First-principles data

CuBaSi<sub>2</sub>O<sub>6</sub> (I4/mmm), neutral interstitial H (H<sub>i</sub>), 40-atom supercell; PBEsol; cell spin magnetic moment: 5 μB; largest on-site spin moment: 0.789 μB
KGeO<sub>6</sub>I (P312), neutral I self-interstitial (I<sub>i</sub>), 54-atom supercell; PBEsol (remark: doubtful: the moment doesn't fit the electron count, so bands are partly filled on this k-mesh); cell spin magnetic moment: 0.682 μB; largest on-site spin moment: 0.044 μB
beta-Si<sub>3</sub>N<sub>4</sub> (P6<sub>3</sub>/m), Rh at the Si position (Rh<sub>Si</sub>), site fraction 1/18; mBJ; cell spin magnetic moment: 1 μB; largest on-site spin moment: 0.538 μB
KBr3 (R-3m), neutral Br vacancy (4-fold site), 32-atom cell; PBEsol; cell spin magnetic moment: 1 μB; largest on-site spin moment: 0.408 μB
black ZnP<sub>2</sub>, Br at the Zn position (Br<sub>Zn</sub>) (site 1 of 2), site fraction 1/16; PBEsol+D3(BJ) (remark: doubtful); cell spin magnetic moment: 0.174 μB; largest on-site spin moment: 0.018 μB
Al<sub>5</sub>InAs<sub>6</sub> (R3), neutral vacant As site (Va<sub>As</sub>) (site 1 of 4), 24-atom supercell; r2SCAN (remark: doubtful); cell spin magnetic moment: 1.001 μB
MnRbFrF<sub>5</sub> (Pmmm), Fe at the Mn position (Fe<sub>Mn</sub>), site fraction 1/4; PBEsol; cell spin magnetic moment: 1 μB; largest on-site spin moment: 3.967 μB
Ta<sub>2</sub>ScYO<sub>8</sub> (P2), neutral vacant Ta site (Va<sub>Ta</sub>) (site 1 of 2), 24-atom supercell; r2SCAN; cell spin magnetic moment: 5 μB; largest on-site spin moment: 0.784 μB
titanite-type CaGe<sub>2</sub>O<sub>5</sub> (C2/c), Nb at the Ge position (Nb<sub>Ge</sub>) (6-fold site), site fraction 1/8; PBEsol (remark: doubtful: the moment doesn't fit the electron count, so bands are partly filled on this k-mesh); cell spin magnetic moment: 0.833 μB; largest on-site spin moment: 0.364 μB
VCu<sub>3</sub>S<sub>2</sub>Te<sub>2</sub> (Cmm2), neutral antisite Cu on the S sublattice (Cu<sub>S</sub>), 32-atom supercell; PBEsol; cell spin magnetic moment: 1 μB; largest on-site spin moment: 0.567 μB
Mg2Zn3S4Se (Cm), neutral Mg vacancy (next to 3 S and 1 Se), 30-atom cell; PBEsol (remark: doubtful); cell spin magnetic moment: 0.313 μB; largest on-site spin moment: 0.072 μB
Ba3NiO4 (R-3c), Co substituting for Ni, 1 in 4; PBEsol; cell spin magnetic moment: 9 μB; largest on-site spin moment: 2.185 μB
NbS<sub>2</sub>H, P at the S position (P<sub>S</sub>) in a sheet, site fraction 1/18; r2SCAN; cell spin magnetic moment: 1 μB; largest on-site spin moment: 0.292 μB
MnLi<sub>2</sub>Br<sub>4</sub> (Cmmm), Se at the Br position (Se<sub>Br</sub>) (5-fold site), site fraction 1/16; r2SCAN+rVV10; cell spin magnetic moment: 19 μB; largest on-site spin moment: 4.592 μB
ZnSiO<sub>3</sub> ilmenite, In at the Si position (In<sub>Si</sub>), site fraction 1/8; vdW-DF-cx; cell spin magnetic moment: 1 μB; largest on-site spin moment: 0.097 μB
hexagonal GeSb<sub>4</sub>Te<sub>7</sub> (P-3m1), Co at the Ge position (Co<sub>Ge</sub>), site fraction 1/4; LDA; cell spin magnetic moment: 2.933 μB; largest on-site spin moment: 1.935 μB
Ni<sub>12</sub>Pd<sub>2</sub>PtFe (Pmm2), neutral vacant Ni site (Va<sub>Ni</sub>) (site 5 of 8), 32-atom supercell; r2SCAN (remark: doubtful); cell spin magnetic moment: 25.87 μB
VCs<sub>2</sub>Br<sub>6</sub> (Fm-3m), Se at the Br position (Se<sub>Br</sub>), site fraction 1/24; HSEsol; cell spin magnetic moment: 3 μB; largest on-site spin moment: 1.084 μB
CuGeO<sub>3</sub>, Cr at the Cu position (Cr<sub>Cu</sub>) in a sheet, site fraction 1/6; r2SCAN; cell spin magnetic moment: 7 μB
Al<sub>6</sub>GaP<sub>4</sub>As<sub>3</sub> (R3m), neutral vacant As site (Va<sub>As</sub>) (site 1 of 3), 42-atom supercell; SOGGA (remark: doubtful: the moment doesn't fit the electron count, so bands are partly filled on this k-mesh); cell spin magnetic moment: 0.750 μB; largest on-site spin moment: 0.055 μB
ZrS3 (P21/m), In substituting for Zr, 1 in 8; LDA; cell spin magnetic moment: 0.944 μB; largest on-site spin moment: 0.218 μB
chalcopyrite CuBSe<sub>2</sub>, Pt at the Cu position (Pt<sub>Cu</sub>), site fraction 1/10; r2SCAN+rVV10; cell spin magnetic moment: 1 μB; largest on-site spin moment: 0.393 μB
Ca2SnO4 (Imma), Bi substituting for Sn, 1 in 4; LDA (remark: doubtful); cell spin magnetic moment: 0.003 μB; largest on-site spin moment: 0.000 μB
YGe<sub>2</sub>TaO<sub>8</sub> (I-4), neutral antisite Ta on the Ge sublattice (Ta<sub>Ge</sub>) (site 1 of 2), 24-atom supercell; PBEsol; cell spin magnetic moment: 0.999 μB; largest on-site spin moment: 0.257 μB